First-principles data

| Compound | Symmetry | Case | Functional | Remark | Result |
|---|---|---|---|---|---|
| α-cristobalite SiO2(101) with 4.9 NH2 per nm² | - | band of the rock of NH2 bonded to Si (2 modes per cell) at the reacting site after the step N-H* + Hf(NEtMe)4 → N-Hf(NEtMe)3* + HNEtMe, 1.6 nm² cell | rev-vdW-DF2 | such values missed their lab check in r2SCAN+rVV10; one of several forms of this termination; the product may have lower forms | ω_harm (intensity-weighted mean) 873 cm⁻¹ |
| (001) face of silicon (2×1 structure, rest of the surface covered with H) | - | band of the bend of SiH bonded to Cl and two Si (the higher in wavenumber of 2 such; one mode per cell) at the reacting site before the step Cl* + H* → HCl(g) (with one atom from each of two neighbouring top atoms that aren't dimerised (SiH-Cl and GeH-H); each site atom also has an outer H), slab model with a cell area of 2.4 nm² | rev-vdW-DF2 | - | ν̃_harm 737 cm⁻¹ |
| 4H-SiC | #186 | complex formed by the hydrogen interstitial and a magnesium-on-silicon substitution, 4H polytype, charge 0, C1 but nearly Cs symmetry, local vibrational mode: the 2nd highest of 3, a bend or wag of H across its bond to C | HSE06 at r2SCAN's lattice | - | harmonic frequency calculated in the 96-atom host supercell with one k-point 1238 cm⁻¹ |
| hydroxyl-terminated α-Al2O3(0001) (15.3 μ-OH/nm²) | - | band of the scissor of SiH2 bonded to Cl and O (mixed with the wag of SiH2 bonded to Cl and O; one mode per cell) at the reacting site after the step O-H* + SiH2Cl2 → O-SiH2Cl* + HCl, slab model with a cell area of 1.4 nm² | rev-vdW-DF2 | such values missed their lab check in r2SCAN+rVV10; the product may have lower forms | ν̃_harm 990 cm⁻¹ |
| bare beta-Si3N4 (0001) | - | band of the symmetric C-H stretch of CH3 bonded to N (3 modes per cell) at the reacting site after the step Hf(NEtMe)4 → Hf(NEtMe)3* + NEtMe*, slab model with a cell area of 1.5 nm² | r2SCAN+rVV10 | such values missed their lab check in r2SCAN+rVV10; the product may have lower forms | ω_harm (intensity-weighted mean) 2959 cm⁻¹; anharmonic wavenumber estimated from a Morse potential 2827 cm⁻¹; ν̃_harm with H replaced by ²H 2126 cm⁻¹ |
| AlN(10-10) with 1 ML NH2 atop surface Al and 1 ML H atop surface N (one per site) | - | band of the N-H stretch of weakly hydrogen-bonded NH bonded to three Al (one mode per cell) at the reacting site before the step N-H* + Hf(NEtMe)4 → N-Hf(NEtMe)3* + HNEtMe, slab model with a cell area of 0.9 nm² | r2SCAN+rVV10 | - | ν̃_harm 3293 cm⁻¹; ν̃_harm with H replaced by ²H 2404 cm⁻¹ |
| monoclinic HfO2 | #14 | complex formed by the hydrogen interstitial and a sulfur-on-oxygen substitution, charge +1, at a 3-fold site of O, C1 symmetry, local vibrational mode: the highest of 2, mainly a stretch of O-H | PBEsol at r2SCAN's lattice | - | ν_harm 3329 cm⁻¹ |